reaction Rh(MeCp)(chd)* + O* → Rh(cyclo[C(CH2)CHCHCHCH])(chd)* + OH* on Rh(100), chd: 1,3-cyclohexadiene by harmonic transition-state theory on rev-vdW-DF2 (remark: this method missed its lab check on barriers; an adsorbate's ring lies on the surface, and has nearly left its metal) → lg(k_rev/s⁻¹) at 300 °C, site-normalised, unit coverages -19.7
dissociation of adsorbed SiHCl3 into adsorbed SiHCl2 and Cl on Ni/Si-terminated NiSi(111) with 7.8 preadsorbed Ni atoms per nm², slab cell with a surface area of 1.16 nm² by harmonic transition-state theory on optB88-vdW//rev-vdW-DF2 (remark: the same calculation in rev-vdW-DF2 missed its lab check on clean surfaces' barriers; an adsorbed state may be short-lived; only an estimate, as no saddle converged) → lg(k_rev/s⁻¹) at 300 °C, site-normalised, unit coverages 0.6
surface reaction CH3CH2OH_ads → CH2CH2OH_ads + H_ads on Mo(110) with 1.7 × 10¹⁴ cm⁻² of preadsorbed C6H6, slab cell with a surface area of 1.75 nm² by harmonic transition-state theory on RPBE//rev-vdW-DF2 → lg(k_rev/s⁻¹) at 300 °C, site-normalised, unit coverages 4.1
Si3H8(ad) → SiH3SiH2SiH2(ad) + H(ad) on RuSi(110) (CsCl prototype, Ru/Si-terminated) with PF3 precoverage 3.1 nm⁻², slab cell with a surface area of 0.97 nm² by harmonic transition-state theory on rev-vdW-DF2 (remark: this method missed its lab check on clean surfaces' barriers; an adsorbate has partly split) → lg(k_rev/s⁻¹) at 300 °C, site-normalised, unit coverages 10.1